Computed values

A neutral vacancy on the Zn sublattice in MgCdZnO3 (magnesium cadmium zinc oxide) in P-4m2 (48-atom supercell) was studied in DD-PBE0, where its calculated HOMO-LUMO energy gap ΔE_HL equals 1.926 eV, its total spin magnetic moment of the cell equals 2 Bohr magnetons and its largest single-site spin moment (m_max) equals 0.471 Bohr magnetons.
A neutral Se vacancy (site 1 of 2) in CaMg5Se6 in C2/m (36-atom cell) was studied in LDA, where its calculated HOMO-LUMO energy gap ΔE_HL equals 0.751 eV.
Within HISS, a neutral vacancy on the O sublattice (site 4 of 4) in kaliochalcite (KH3Cu2S2O10) (36-atom supercell) is found to have a calculated HOMO-LUMO energy gap ΔE_HL of 3.679 eV, a total spin magnetic moment of the cell of 4 Bohr magnetons and a largest single-site spin moment (m_max) of 0.834 Bohr magnetons.
Within HSE06, Zn substituting for W in WO3 in P-421m (1 in 8) is found to have a calculated HOMO-LUMO energy gap ΔE_HL of 0.359 eV, a total spin magnetic moment of the cell of 2 Bohr magnetons and a largest single-site spin moment (m_max) of 1.132 Bohr magnetons.
A Ge-for-Ga substitution in In2GaAlS6 (indium gallium aluminum sulfide) in C2/c (1 in every 4 substituted) was studied in HSE06, where its calculated HOMO-LUMO energy gap ΔE_HL equals 0.000 eV.
Within r2SCAN50, a Cd-for-Cu substitution (site 2 of 2) in KCu2NbSe4 (potassium copper niobium selenide) in Pm (1 in every 8 substituted) is found to have a calculated HOMO-LUMO energy gap ΔE_HL of 3.592 eV, a total spin magnetic moment of the cell of 1 Bohr magnetons and a largest single-site spin moment (m_max) of 0.673 Bohr magnetons.
Within r2SCAN+rVV10, NiTl2OsO6 (nickel thallium osmium oxide) in Fm-3m (remark: not the ground state) is found to have a calculated HOMO-LUMO energy gap ΔE_HL of 0.000 eV.
CdHgSeTe in P3m1 was studied in HSE06, where its calculated HOMO-LUMO energy gap ΔE_HL equals 0.016 eV.
Within PBEsol, a neutral vacancy on the Al sublattice (site 4 of 6) in In2Al6As3Sb5 in R3m (48-atom supercell) is found to have a calculated HOMO-LUMO energy gap ΔE_HL of 0.000 eV.
An As-for-Hg substitution in alpha-HgS (doped with 16.7% arsenic) was studied in HSE06, where its calculated HOMO-LUMO energy gap ΔE_HL equals 0.000 eV.
An As-for-Se substitution (site 3 of 3) in Sb2Se3 in P21/m (1 in every 24 substituted) was studied in PBEsol (remark: doubtful: it relaxed to a cell whose proportions differ from the given one's by over 8%), where its calculated HOMO-LUMO energy gap ΔE_HL equals 0.000 eV.
A Sb-for-Ge substitution (next to 4 Ge) in GeSi2 in P-3m1 (1 in every 16 substituted) was studied in PBEsol, where its calculated HOMO-LUMO energy gap ΔE_HL equals 0.000 eV.